crystal & case & theory & remark & isotropic ⁹¹Zr HFCC [MHz] \\
\hline
monoclinic ZrO$_2$ & fluorine at an interstitial site next to hydrogen at an interstitial site (F$_{i}$–H$_{i}$), charge -1, spin 1/2, about C1 symmetry, nucleus: Zr with 7 O at 2.06 to 2.23 Å, 3.42 Å from the atom with the most spin & HSE06 & hardly checked against measurements for such a metal; this charge is never the stable one; much of the isotropic part may be the PAW potential's error; the isotropic part is numerically unsure by about 3 MHz; the orbital term is left out, and may be large; the isotropic part lacks core polarization & -5.53 \\